Simulation summary

## Ca3Cd2As4 [C2/m, No. 12]
PET-OMat-S (machine-learned potential) results
mean atomic volume: 25 Å3/atom

## Sn5GeSi4 [Imm2, No. 44]
DFT-r2SCAN results
mean atomic volume: 27 Å3/atom

## VFe4Pd [F-43m]
rev-vdW-DF2 results
remark: doubtful
mean atomic volume: 12 Å3/atom

## Tl2SnZn2Te4 [C2/m, No. 12]
PET-MAD-S 1.6 (machine-learned potential) results
mean atomic volume: 32 Å3/atom

## Ba3As5PN8O6 [P1, No. 1]
DFT-PBEsol results
remark: doubtful: the cell isn't fully relaxed
mean atomic volume: 14 Å3/atom

## Cd2Hg2ZnSe5 [Cm, No. 8], +0.75% (001) biaxial strain
DFT (LDA) results
mean atomic volume: 27 Å3/atom

## MgPt2Ga [P4/mmm, No. 123]
MS2 results
mean atomic volume: 15 Å3/atom

## Ta5W [Cmmm]
HSEsol results
mean atomic volume: 17 Å3/atom

## BeCdSSe [P3m1]
WC results
mean atomic volume: 21 Å3/atom

## In3AlP3As [Amm2, No. 38]
DFT-PBEsol results
mean atomic volume: 25 Å3/atom

## Hf3Sb [Pm-3m]
DFT-PBEsol results
mean atomic volume: 21 Å3/atom

## Cu2Hg2Ga2TeS5 [P1, No. 1]
DFT-PBEsol results
mean atomic volume: 22 Å3/atom

## YTiBr2Cl4 [P1]
BEEF-vdW results
mean atomic volume: 31 Å3/atom

## Y3Au2Ga [P4/mmm, No. 123]
DFT (LDA) results
mean atomic volume: 22 Å3/atom

## RbScZnBrCl5 [P1, No. 1]
DFT-HSE06 results
mean atomic volume: 31 Å3/atom

## Ti3InN [Pm-3m]
DFT-PBEsol results
mean atomic volume: 14 Å3/atom

## NbMo7 [Im-3m, No. 229]
r²SCAN-L results
mean atomic volume: 16 Å3/atom

## Ba3CaS4 [Cmmm, No. 65]
DFT-r2SCAN results
mean atomic volume: 31 Å3/atom

## Mg2AgInTe4 [I-42m, No. 121]
DFT (LDA) results
mean atomic volume: 32 Å3/atom

## LaZrNi4Ga2 [P-6m2, No. 187]
DFT-r2SCAN results
mean atomic volume: 16 Å3/atom

## Cu2GaFeTe4 [I-4, No. 82]
DFT-r2SCAN results
mean atomic volume: 27 Å3/atom

## RbCs2TeF [P4/mmm]
SevenNet-0 (machine-learned potential) results
mean atomic volume: 39 Å3/atom

## CoNi2Ga3 [P4/mmm, No. 123], at p = 6 GPa
r²SCAN+rVV10 results
mean atomic volume: 11 Å3/atom

## Ba4SnSiSe8 [Pm, No. 6]
MACE-MPA-0 (machine-learned potential) results
mean atomic volume: 33 Å3/atom